Simulation summary

pristine TiN(100), surface Ti atom (bonded to 5 N, and to N of the adsorbate; 0.1 Å above the adsorbate-free surface's top heavy atom) beside the adsorbed product of the step HfCp(NMe2)3 → Hf(C5H5)(NMe2)2* + NMe2*, surface coverage 0.86 nm⁻² | r2SCAN on r2SCAN+rVV10 geometries (remark: the program warned about the relaxation's electronic state; the product may have lower forms) | Bader charge of Ti (ground state) 1.96 e | Bader charge of Ti (with the core hole, counting its charge) 1.58 e
RuO3(OH) adsorbed on the Al-terminated RuAl(100) surface | r2SCAN+rVV10//rev-vdW-DF2 (remark: the same calculation in rev-vdW-DF2 missed its lab check) | formation energy (against Ru(s), H2O(g) and H2(g)) -1.87 eV
decomposition of surface-bound CHOH to surface-bound HCO and hydrogen adatom on Mo(110) | rev-vdW-DF2 (remark: not checked against measurements) | reaction energy (each species adsorbed separately) -1.48 eV
single F-for-O substitution in an amorphous oxide with cation composition In:Ga:Zn = 5:1:6, O site, originally CN = 3 with r(O–Zn) = 1.90, 1.93 Å and r(O–In) = 2.09 Å | hybrid DFT (HSE06) (remark: a learned potential made the glass; not checked against measurements; one site in one model; the ion has left its site, so it's more like an interstitial near a neutral vacancy; includes a lasting rearrangement of the glass) | transition level below conduction band (+1/-1) -1.01 eV
the hcp Ru(0001) / 4 atomic planes of bcc Ta(110) / CsCl-type NiAl(110) junction, listed from the bottom up, matched at 15:12:8 surface cells, strained by up to 2.5%, each crystal's close-packed rows turned from the last one's by 4° then 4° | RPBE (remark: the same calculation in r2SCAN missed its lab check; an idealized interface) | work of adhesion (between the lower Ru and the Ta) 4.53 J/m² | work of adhesion (between the Ta and the upper NiAl) 3.02 J/m²
reactant complex of the gas-phase oxidative addition Pt(CH3)2(cod) + HCl → PtH(CH3)2(cod)Cl, singlet; cod: 1,5-cyclooctadiene | PW6B95-D3(BJ)//ωB97X-D3(BJ) (remark: not checked against measurements) | enthalpy at 298 K relative to the separated reactants -26.6 kJ/mol
decomposition CH2* → CH* + H* over Ni-terminated δ-Ni2Si(100), indexed with b < a < c | rev-vdW-DF2 (remark: not checked against measurements) | reaction energy (each species adsorbed separately) 0.26 eV
dissociative electron attachment to gas-phase SeH(NCO) yielding Se(NCO)⁻ + H | CCSD(T)//ωB97X-D3(BJ) (remark: not checked against measurements) | thermochemical threshold energy at 0 K 0.38 eV
Ge dangling bond (backed by two O and one Ge) with added H near the interface of GeO2 on Ge(001) (model 2), at a depth of 1.2 Å in amorphous GeO2 from interface 1 | HISS (remark: one site in one model; shallow levels aren't counted; a lower structure may be missing) | stable charge across the gap of Ge 0.00 e
tetragonal Hf2Si [I4/mcm], C in an interstitial position | DFT-PBEsol (remark: not checked against measurements) | formation energy relative to that of C's most stable site (extreme Hf-rich limit, where a native defect costs no energy) 1.93 eV | formation energy relative to that of C's most stable site (extreme Si-rich limit, where a native defect costs no energy) 0.00 eV | formation energy relative to that of C's most stable site (chemical potentials midway between their two extremes) 0.00 eV
gas-phase reaction OsO4 → OsO3 + O | ωB97M-V//PBE0-D3(BJ) (remark: not checked against measurements; unsure, as CCSD(T) disagrees) | bond dissociation enthalpy at 298 K 390.2 kJ/mol | Gibbs energy of reaction at 298 K and 1 bar 343 kJ/mol | Gibbs energy of reaction at 500 K and 1 bar 311 kJ/mol | Gibbs energy of reaction at 700 K and 1 bar 278 kJ/mol
the gas-phase dissociative electron attachment e⁻ + ZnCl(NC4H8) → ZnCl⁻ + NC4H8, ligand: pyrrolidino | B2GP-PLYP-D3(BJ)//ωB97X-D3(BJ) (remark: not checked against measurements) | thermochemical threshold energy at 0 K 0.74 eV
amorphous InGaZnO4, In atom (neighbours O at 2.12, 2.14, 2.19, 2.20, 2.22 and 2.33 Å; nearest metal In at 3.16 Å; 4.0 Å from the defect) at an O vacancy (charge +1; the missing O was bonded to 2 Ga and 1 Zn; nearest metals Ga at 1.8 Å, Ga at 1.8 Å, Zn at 2.4 Å, Ga at 3.9 Å and In at 3.9 Å) | HSE06 on r2SCAN geometries (remark: a learned potential made the glass; this form is never the stable one in HSE06) | net s spin on the atom (in its PAW sphere) 0.000 electrons | net p spin on the atom (in its PAW sphere) 0.000 electrons | net d spin on the atom (in its PAW sphere) 0.000 electrons
nitrided SiO2 on 4H-SiC(11-20), O atom (bonded to 2 Si at 1.62 to 1.63 Å with an angle of 130°; 0.6 Å into the amorphous SiO2 from the interface) in a stack | r2SCAN ΔSCF on HSE06 geometries (remark: atoms' shifts narrowly missed their lab check; one small model of the interface) | core-level O 1s binding-energy shift (relative to the mean line inside the amorphous SiO2) -0.55 eV
gas-phase dissociative ionization e⁻ + ZrF4(NCMe) → ZrF4 + MeCN⁺ + 2 e⁻, NCMe: acetonitrile | ωB97M-V//ωB97X-D3(BJ) (remark: not checked against measurements) | thermochemical threshold energy at 0 K 12.62 eV
C-for-S substitution in suspended single-layer penta-PdS2 | r2SCAN+rVV10 + SOC (remark: such values missed their lab check) | transition level above valence band (0/-1) 1.78 eV | transition level below conduction band (0/-1) -0.36 eV | transition level relative to the vacuum level (0/-1) -3.97 eV
Se + Ba system (two neutral atoms in free space), energetically lowest electronic state obtained | scalar-relativistic r2SCAN | highest occupied orbital energy (0.7 Å apart) -3.52 eV | highest occupied orbital energy (0.8 Å apart) -3.08 eV | highest occupied orbital energy (0.9 Å apart) -2.92 eV | highest occupied orbital energy (1 Å apart) -2.57 eV | highest occupied orbital energy (1.1 Å apart) -2.17 eV | highest occupied orbital energy (1.2 Å apart) -1.83 eV
diamond-cubic Ge, substitutional Br, q = +1 | DFT (r2SCAN) (remark: rough, as its electronic state depends on the k-points) | distance from Br to Ge (the nearest Ge) 2.69 Å | distance from Br to Ge (the 2nd to 4th nearest Ge) 2.83 Å
perovskite-phase CaTiO3, (001) film, biaxial ε_∥ = 0%, SG Pnma, pc axes a ≤ b, monodomain, 0 K, const. strain | DFT (LDA) (remark: the same calculation in r2SCAN+rVV10 missed its lab check; r2SCAN+rVV10 overestimates undoped CaTiO3's permittivity) | permittivity between fields of ±1 MV/cm (normal to the film) 145 | polarization induced by 1 MV/cm (normal to the film) 12.73 μC/cm² | energy density stored at 1 MV/cm (normal to the film) 5.48 J/cm³
amorphous In-Zn oxide (In:Zn = 1:2), O atom (bonded to 1 In and 3 Zn; 3.05 Å from the defect) at an O vacancy holding one H (charge +1; as H on metal; the missing O was bonded to 1 In and 3 Zn; nearest metals Zn at 1.6 Å, Zn at 2.3 Å, In at 2.3 Å, Zn at 2.9 Å and Zn at 3.6 Å) | DFT (r2SCAN) (remark: not checked against measurements; a learned potential made the glass; includes a lasting rearrangement of the glass; without the cell's charged background, about 0.2 eV higher per unit of positive charge; with the core hole its sign may differ) | initial-state O 1s binding-energy shift (relative to its element's mean in the defect-free film) -0.08 eV | initial-state O 1s binding-energy shift (relative to the same atom without the defect) -0.10 eV
B4 ZnO, Ag dopant on a Zn site, charge 0, spin 1/2, about C3v symmetry, nucleus: Zn with 4 O at 1.94 to 1.98 Å, 3.3 Å from the atom with the most spin, mean of 6 alike | hybrid DFT (HSE06) (remark: the isotropic part lacks core polarization) | principal ⁶⁷Zn hyperfine value (smallest in size) -1.39 MHz | principal ⁶⁷Zn hyperfine value (middle in size) -1.51 MHz | principal ⁶⁷Zn hyperfine value (largest in size) -1.74 MHz
Te:HfO2 in the non-polar Pbcn phase, 12.5% Te on cation sites, fully relaxed, single Hf28Te4O64 SQS | HSE06 on r2SCAN+rVV10 geometries (remark: not checked against measurements) | energy relative to the polar Pca21 phase 13.9 meV per formula unit
O vacancy close to the Si(001)/Si4O5N2 interface, distance to interface 1 = 4.3 Å, in a-Si4O5N2, Si coordination number 2 | hybrid DFT (HSE06) (remark: one site in one model) | net spin moment (charge state +2) 0.00 μB | shortest distance across the vacancy, Si-Si (charge state +2) 4.57 Å
bare copper(111), RuO4 adsorbed on a full inhibitor layer of butylamine (bound by BuNH2 → C4H10N* + ½ H2; 6.1 per nm²), less one molecule per cell,, 1.48 nm² surface unit cell | transition-state theory on rev-vdW-DF2//r2SCAN+rVV10 (remark: not checked against measurements; with estimated vibrations) | Arrhenius activation energy of molecular desorption (250 °C) 2.61 eV | log10 of the rate constant of molecular desorption in s⁻¹ (150 °C) -14.0 | log10 of the rate constant of molecular desorption in s⁻¹ (250 °C) -8.1 | log10 of the rate constant of molecular desorption in s⁻¹ (350 °C) -4.1